Task: estimate the DFT (PBEsol) result for CuSc2GeN4 (11-20) (space group P-6m2) (slab thickness = 5.1 Å).
Answer: surface formation energy 1.18 J/m²

Task: estimate the WC result for ordered Mg0.25Zn0.75O (010) (space group Amm2) (slab thickness = 7.9 Å) (remark: doubtful: it includes the strain energy of another functional's geometry).
Answer: surface formation energy 2.90 J/m²

Task: estimate the DFT (LDA) result for the (010) surface of Ba2Sn (space group Pnma) (8.5 Å film) (remark: doubtful: it includes the strain energy of another functional's geometry).
Answer: surface formation energy 0.72 J/m²

Q: What does MACE-MPA-0 (machine-learned potential) give for the (110) surface of MnFe2Co (space group P4mm) (3.9 Å film)?
A: The surface formation energy is 2.13 J/m².

Task: estimate the DFT (PBE) result for the (100) surface of ZrVSi2 (space group Pmn21) (5.5 Å film) (remark: doubtful: it includes the strain energy of another functional's geometry).
Answer: surface formation energy 1.77 J/m²

Task: estimate the DFT (PBE) result for ordered Mg0.75Cd0.25 (111) (space group Pm-3m) (slab thickness = 7.5 Å) (remark: doubtful: it includes the strain energy of another functional's geometry).
Answer: surface formation energy 0.48 J/m²

Task: estimate the DFT (PBEsol) result for orthorhombic PtSi (010) (space group Pnma) (slab thickness = 3.6 Å).
Answer: surface formation energy 1.39 J/m²

Task: estimate the DFT (PBEsol) result for AlCoMnSi (110) (space group F-43m) (slab thickness = 7.9 Å) (remark: doubtful).
Answer: surface formation energy 2.35 J/m²

Task: estimate the DFT (r2SCAN) result for the (001) surface of C54 TiSi2 (space group Fddd) (8.5 Å film).
Answer: surface formation energy 2.04 J/m²

Task: estimate the PET-MAD-S 1.6+D3(BJ) (machine-learned potential) result for KAsF6 (11-20) (space group R-3) (slab thickness = 7.4 Å).
Answer: surface formation energy 0.20 J/m²

Q: What does PET-OMat-S (machine-learned potential) give for ordered Sc0.5Al0.5N (010) (space group Cm) (slab thickness = 10.2 Å)?
A: The surface formation energy is 1.56 J/m².

Task: estimate the DFT (LDA) result for the (001) surface of MnP-type NiSi (space group Pnma) (8.4 Å film).
Answer: surface formation energy 2.47 J/m²